[DFT-r2SCAN] ZrTe (P-6m2), Ti substituting for Zr, 1 in 18: DOS within ~0.4 eV of EF = 0.245 states/eV per atom
[DFT-PBEsol] triclinic Sr3LaTa2Fe2O12 (P1), fluorine on the oxygen site (site 3 of 12), 4.17% F-doped (remark: doubtful: two programs disagree under PBEsol): DOS within ~0.4 eV of EF = 0.302 states/eV per atom, electron spin polarization in an energy window around EF = -99.76 %, M_tot per cell = 17 μ_B, max. atomic spin moment ms = 3.614 μ_B